Simulation summary

Compound; Symmetry; Case; Functional; Remark; Result; experiment
WReC2; P-6m2; -; r2SCAN; -; calculated band gap 0.0 eV; WReC2 (cubic): band gap 0 eV (a metal, no gap)
VTe2; P-3m1; -; r2SCAN+rVV10; -; "density 6.57 g/cm³; energy above competing phases 105 meV/atom; cohesive energy 3.73 eV/atom; states at Fermi level 0.57 per eV per atom"; -
B20Li3Mo4Nb3; Immm; -; r2SCAN; -; net magnetic moment 0.0 μB per atom; -
W2RhZn; P4mm; -; r2SCAN; -; volume 15 Å³ per atom; -
GeMn3Ru3Sn2; P-62m; -; r2SCAN; -; "largest atomic moment 3.91 μB; magnetisation 1.05 T; size of the spin polarisation at Fermi level 35 %; lead of parallel spins over the best other order 64 meV per magnetic atom"; -
Au2InSe5Y; P21/m; -; r2SCAN+rVV10; -; formation energy -0.7 eV per atom; -
(310) N4Sc4Ti surface; I4/m; -; r2SCAN; -; surface energy 1.5 J/m²; -
AlCo2Zn; Fm-3m; -; r2SCAN; -; bulk modulus 159 GPa; -
GeTa2Te6; R-3m; -; r2SCAN+rVV10; -; net magnetic moment 0.0 μB per atom; -
CoFe2Mn2; I4/mmm; -; r2SCAN; -; calculated band gap 0.0 eV; -
CoN4Sc2V; Cmcm; -; r2SCAN; -; net magnetic moment 0.1 μB per atom; -
Fe3Rh4In; P4/mmm; -; r2SCAN; -; net magnetic moment 1.7 μB per atom; -
IrO4Pb; P1; -; r2SCAN; -; volume 13 Å³ per atom; -
HgK2Sn; Cmcm; -; r2SCAN; -; volume 38 Å³ per atom; -
(10-10) HLi3O5W surface; P63mc; -; r2SCAN; -; ionization potential 7.5 eV; -
BiCl5Sr; Pca21; spin-unpolarized; r2SCAN+rVV10; -; "density 4.48 g/cm³; cohesive energy 3.51 eV/atom"; -
AuF7Ru; P21/c; -; r2SCAN+rVV10; -; formation energy -1.6 eV per atom; -
AlCO4; P-1; -; r2SCAN+rVV10; -; formation energy -2.0 eV per atom; -
BST50 (BaSrTi2O6); P4/mmm; (201) slab; r2SCAN; -; surface energy 1.2 J/m²; -
NbRuS4; C2/m; -; r2SCAN+rVV10; the magnetic order is undecided; "largest atomic moment 0.56 μB; magnetisation 0.00 T; size of the spin polarisation at Fermi level 0.00 %; lead of parallel spins over the best other order -1 meV per magnetic atom"; -
C3Nb3Pd4; Pbcm; -; r2SCAN; -; "density 9.59 g/cm³; energy above competing phases 96 meV/atom; cohesive energy 6.21 eV/atom; states at Fermi level 0.75 per eV per atom"; -
Fe4Ni2Sc2Si6Y; I4/mmm; -; r2SCAN; -; net magnetic moment 0.7 μB per atom; -
CuMoRh2; I4/mmm; compare: mixture; BEEF-vdW against the same mixture relaxed again; -; energy in BEEF-vdW above the mixture of its competing phases 70 meV per atom; -
GeNi3O5; P-1; -; r2SCAN+U; -; net magnetic moment 0.2 μB per atom; -